DFT results

Ir substituting for one Cu atom at a depth of 3.7 Å in Cu(110) / RPBE on rescaled rev-vdW-DF2 geometries (remark: the same calculation in rev-vdW-DF2 missed its lab check on pure metals) / E_sub (Ir replacing Cu, solid Ir and Cu as references): 0.19 eV